First-principles data

We ran r2SCAN meta-GGA on CoBeB (Pnma) and found that its crystal density is 5.36 g/cm^3, its crystal binding energy relative to isolated atoms is 5.00 eV atom⁻¹ and its total DOS at the Fermi energy is 0.168 per eV per atom. When cristobalite-type BPO4 (I-4) is calculated with AFQMC on cohesion (with the RPA's size correction), the AFQMC cohesive energy is 5.94 eV atom⁻¹ and the relative correlation contribution to the cohesive energy is 33 %. We ran r2SCAN meta-GGA on TlOF (Pbcm) and found that its net magnetization is 0.00 μB/atom. We ran r2SCAN meta-GGA on RhP2O7 (P2_1) and found that its volume is 12.6 Å³/atom.